Calculated properties

With AK13, we obtain for cubic HfSi$_{3}$C$_{4}$ (No. 215) (Imm2 ordering, 50% unlike pairs) an orientationally averaged electronic relative permittivity ε$_{r}$,∞ of 8.348, an absorption edge at α = 10 μm⁻¹ of 3.326 eV, a R(589 nm) of 25.97 %, a RI at 589 nm of 3.078, a k at 589 nm of 0.000 and a RI at 193 nm of 2.916. Calculations on AgSeO₃ (P2₁/m) with PBEsol (remark: doubtful) yield an orientationally averaged electronic relative permittivity ε$_{r}$,∞ of 8.217 and a zero-frequency electronic refractive index (directional average) of 2.866. With PBEsol, we obtain for Na2TeO4 (Cmcm) an orientationally averaged electronic relative permittivity ε$_{r}$,∞ of 2.811 and a zero-frequency electronic refractive index (directional average) of 1.677. With AK13, we obtain for rhombohedral Al$_{2}$NP (No. 160) (remark: doubtful) an orientationally averaged electronic relative permittivity ε$_{r}$,∞ of 6.115 and a zero-frequency electronic refractive index (directional average) of 2.473. Calculations on SrTaNO2 (P4mm) with PBEsol (remark: doubtful) yield an orientationally averaged electronic relative permittivity ε$_{r}$,∞ of 5.944 and a zero-frequency electronic refractive index (directional average) of 2.438. With PBEsol, we obtain for vacancy-ordered double perovskite SnCs$_{2}$Br$_{6}$ (No. 225) (remark: doubtful) an orientationally averaged electronic relative permittivity ε$_{r}$,∞ of 3.643 and a zero-frequency electronic refractive index (directional average) of 1.909. With PBEsol, we obtain for InGa2Al2P5 (I-4m2) (remark: doubtful) an orientationally averaged electronic relative permittivity ε$_{r}$,∞ of 9.821 and a zero-frequency electronic refractive index (directional average) of 3.134. Calculations on rhombohedral PdSrAs$_{2}$O$_{6}$ (No. 160) with PBEsol (remark: doubtful) yield an orientationally averaged electronic relative permittivity ε$_{r}$,∞ of 5.009 and a zero-frequency electronic refractive index (directional average) of 2.238. With r²SCAN, we obtain for α-Li$_{3}$N (under biaxial strain of +2% in the (0001) plane) an orientationally averaged electronic relative permittivity ε$_{r}$,∞ of 5.127 and a zero-frequency electronic refractive index (directional average) of 2.264. When unstrained Li3N (P6/mmm) is measured, the refractive index is 2.12 (at 589 nm, only one index listed). Calculations on monoclinic GaYZnSe$_{2}$Te$_{2}$ (No. 5) with PBEsol (remark: doubtful) yield an orientationally averaged electronic relative permittivity ε$_{r}$,∞ of 9.237 and a zero-frequency electronic refractive index (directional average) of 3.039. Calculations on ScNbO4 (Cmmm) (+1.6% uniaxial strain along [100], other dimensions held) with HLE16 yield an orientationally averaged electronic relative permittivity ε$_{r}$,∞ of 5.743 and a zero-frequency electronic refractive index (directional average) of 2.396. Calculations on NaGaAsH (P63mc) with EV93 yield an orientationally averaged electronic relative permittivity ε$_{r}$,∞ of 7.272 and a zero-frequency electronic refractive index (directional average) of 2.697.